{"compound": "NaCuO", "space_group": "I4/mmm", "system": "neutral vacant O site, μ_O at the O-rich limit", "method": "r²SCAN", "ΔEf without atomic relaxation [eV]": 4.63, "change in total magnetic moment [μ_B]": 0.0}
{"compound": "La4Cu6MnS10", "space_group": "P-1", "system": "neutral vacant S site, under S-rich conditions, 2i site with fractional coordinates 0.18, 0.69, 0.92", "method": "r²SCAN", "ΔEf without atomic relaxation [eV]": 3.72, "change in total magnetic moment [μ_B]": 0.0}
{"compound": "AgMg2AlTe4", "space_group": "I-42m", "system": "neutral Te vacancy, Te-rich", "method": "r²SCAN+rVV10", "ΔEf without atomic relaxation [eV]": 4.20, "change in total magnetic moment [μ_B]": 0.0}
{"compound": "L21 Co2HfSn", "system": "neutral vacant Co site, μ_Co at the Co-rich limit", "method": "r²SCAN", "ΔEf without atomic relaxation [eV]": 0.98, "change in total magnetic moment [μ_B]": -2.9}